r²SCAN on HSE06 geometries run on wurtzite aluminum nitride in P63mc, no. 186, hafnium–zirconium defect pair (Hf(Al)–Zr(Al)), charge 0, spin 1, about Cs symmetry, nucleus: Al with 4 N at 1.87 to 1.92 Å, 4.67 Å from the atom with the most spin (remark: the ground state is unsure; the isotropic part lacks core polarization) finished: ²⁷Al Fermi contact coupling A_iso = 9.67 MHz, ²⁷Al anisotropic hyperfine constant b (A∥ = a + 2b) = 0.53 MHz
hybrid DFT (HSE06) run on corundum (aluminum oxide), gallium–vacancy defect pair (Ga(Al)–V(Al)), charge -1, spin 1, about C1 symmetry, nucleus: Al with 6 O at 1.83 to 1.96 Å, 8.25 Å from the atom with the most spin (remark: the isotropic part lacks core polarization) finished: ²⁷Al Fermi contact coupling A_iso = -12.4 MHz, ²⁷Al anisotropic hyperfine constant b (A∥ = a + 2b) = 0.64 MHz